- Cu2Co3 (space group P-3m1): DFT (PBEsol) DOS near E_F (about ±0.4 eV) 0.760 states/eV per atom, spin polarization near the Fermi level -42.62 %, largest local magnetic moment (spin contribution) 1.564 μB
- NiFe2Co3(110) surface (space group Pmm2), 6.0 Å thick film: DFT (PBEsol) γ_surf 2.48 J/m²
- bct C (space group I4/mmm), (101) surface, 8.6 Å film, hydrogen-capped: DFT-LDA VBM depth below vacuum 3.29 eV
- Sb2S3 (space group C2/m): PBE+D3(BJ) average spacing between adjacent layers 8.957 Å
- CdCu2Li (space group P63/mmc): DFT (PBE) DOS near E_F (about ±0.2 eV) 0.304 states/eV per atom
- Cu3Au-type Ni3Mn(111) surface, 8.2 Å thick film: RPBE DOS near E_F (about ±0.2 eV) 1.009 states/eV per atom, spin polarization near the Fermi level -36.99 %, largest local magnetic moment (spin contribution) 3.572 μB
- Ga2AlAs3 (space group Imm2), (100) surface, 4.0 Å film: DFT (PBEsol) VBM depth below vacuum 5.39 eV
- Sc5YN6 (space group Cmmm): PET-MAD-S 1.6 (machine-learned potential) (remark: without LO-TO splitting) highest-frequency Γ mode without LO–TO splitting 592 cm-1
- AlGaAu (space group R-3m), neutral V_Ga, simulation box of 24 atoms: DFT (PBEsol) average outward breathing displacement of the defect's nearest neighbours 0.019 Å, largest displacement of a host atom 0.073 Å
- SnBaO3 (space group I4/mcm): DFT (PBE) (remark: doubtful) directional harmonic mean hole mass ⟨1/m_h*⟩⁻¹ 0.940 m_e
- Cu2ZnSnS4 (space group I-4): DFT (PBEsol) calculated max. energy gap near E_F 0.211 eV, calculated energy gap between occupied and unoccupied states 0.128 eV
- PtRb2C2 (space group P-3m1): DFT (PBE) calculated band gap 1.11 eV
- O3-CrKS2(11-20) surface, 7.2 Å thick film: DFT (PBEsol) EA 3.20 eV
- pyrargyrite (Ag3SbS3), N_S, on 1 of 12 sublattice sites: DFT (PBEsol) lattice parameter a 10.46 Å, length of lattice vector c 9.055 Å, average of the 4 shortest interatomic distances from the doping site 2.103 Å, relative variation of the volume per atom -3.192 %
- Hf2MgO5(001) surface (space group Cmcm), 10.5 Å thick film: DFT (PBE) average nearest-neighbor distance 1.974 Å, slab thickness d between the centres of the outermost atoms 9.445 Å, separation of the closest pair of atoms 1.850 Å
- 4H-ZnS(11-20) surface (space group P63mc), 5.8 Å thick film: DFT (PBE) average nearest-neighbor distance 2.294 Å, slab thickness d between the centres of the outermost atoms 4.111 Å, separation of the closest pair of atoms 2.264 Å
- ScInGa2O6 (space group P-3m1): DFT (PBE) CBM effective mass 0.30 m_e
- CoLiO2(110) surface (space group P4/mmm), 4.2 Å thick film: DFT (PBE) work function 4.82 eV [observed: CoLiO2 (R-3m): work function 4.36 eV (p-type)]
- PbSi3C3Sn, neutral V_C (site 1 of 3) in a sheet, 32-atom supercell, referenced to the pure elements: DFT (PBEsol) formation energy E_f 2.27 eV
- Ga2AlIn3P3As3(10-10) surface (space group P31m), 6.2 Å thick film: DFT (PBE) VBM depth below vacuum 5.31 eV
- KCl: DFT (r2SCAN) lattice parameter a 6.290 Å [observed: a = 6.293 Å (fcc, 298 K)]
- Al2SrSi2(11-20) surface (space group P-3m1), 8.4 Å thick film: WC (remark: doubtful: it includes the strain energy of another functional's geometry) γ_surf 0.90 J/m²
- Sn3TiO8 (space group R-3): DFT (PBE) calculated band gap 1.79 eV
- AlGa2In2As5(010) surface (space group Cm), 6.2 Å thick film: SCAN (remark: doubtful: it includes the strain energy of another functional's geometry) γ_surf 0.71 J/m²